RPBE//r2SCAN+rVV10 run on rearranged bare C54-TiSi2(001) carrying 7.7 adsorbed S per nm², removal of one surface atom as Ti(g), 1.57 nm² cell (remark: not checked against measurements; a rebuilt layer, which a real surface needn't reach; an upper bound) finished: ΔE_rem (minimum over sites found, any ligands supplied by the surface) = 6.50 eV
HSE06//r2SCAN+rVV10 run on TiO2-terminated tetragonal SrTiO3 (001), bare before modification, with 7.4 O/nm² substituted by 2 F each, removal of one surface atom as TiF4(g), 1.21 nm² cell (remark: not checked against measurements; a rebuilt layer, which a real surface needn't reach; an upper bound; the slab may be too thin) finished: ΔE_rem (minimum over sites found, any ligands supplied by the surface) = 4.30 eV
r2SCAN+rVV10 run on H/Ru(10-10) with 8.7 H atoms nm⁻² adsorbed on the originally clean surface, removal of one surface atom as Ru(g), 0.92 nm² cell (remark: not checked against measurements; an upper bound; its electronic state is in doubt; r2SCAN+rVV10's magnetism here may be an artefact) finished: ΔE_rem (minimum over sites found, any ligands supplied by the surface) = 8.06 eV
HSE06//r2SCAN+rVV10 run on H-terminated 4H-SiC(0001) (one H per top Si) with 12.2 H per nm² replaced by I, removal of one surface atom as SiI4(g), 0.98 nm² cell (remark: not checked against measurements; a rebuilt layer, which a real surface needn't reach; an upper bound; on the hexagonally stacked one of this polytype's two terraces) finished: ΔE_rem (minimum over sites found, any ligands supplied by the surface) = -1.01 eV
RPBE//r2SCAN+rVV10 run on initially bare Nb(110), after adsorbing 26.1 O per nm², removal of one surface atom as Nb(g), 0.92 nm² cell (remark: not checked against measurements; a rebuilt layer, which a real surface needn't reach; an upper bound) finished: ΔE_rem (minimum over sites found, any ligands supplied by the surface) = 7.83 eV
RPBE//r2SCAN+rVV10 run on initially bare Si(100), with buckled dimers (p(2×2)), after adsorbing 1.7 N per nm², removal of one surface atom as Si(g), 1.18 nm² cell (remark: not checked against measurements; a rebuilt layer, which a real surface needn't reach; an upper bound) finished: ΔE_rem (minimum over sites found, any ligands supplied by the surface) = 4.64 eV
rev-vdW-DF2//r2SCAN+rVV10 run on Ir(111) + 0.25 ML O (fcc hollow, 2×2) + 11.8 F/nm², removal of one surface atom as IrF3(g), 1.02 nm² cell (remark: not checked against measurements; a rebuilt layer, which a real surface needn't reach; an upper bound; r2SCAN+rVV10's magnetism here may be an artefact) finished: ΔE_rem (minimum over sites found, any ligands supplied by the surface) = 3.71 eV
r2SCAN+rVV10 run on I-covered InP(110) at a coverage of 5.4 I atoms/nm², starting from the clean surface, removal of one surface atom as InI(g), 1.47 nm² cell (remark: not checked against measurements; a rebuilt layer, which a real surface needn't reach; an upper bound) finished: ΔE_rem (minimum over sites found, any ligands supplied by the surface) = 2.59 eV